According to r2SCAN, MgCu2SiSSe3 in No. 8 has a hole mass (harmonic mean over directions) of 0.517 m_e and a median energy of the optical transitions of 5.609 eV. At the LDA level, C3H5AuClN in No. 11 shows a hole mass (harmonic mean over directions) of 4.203 m_e.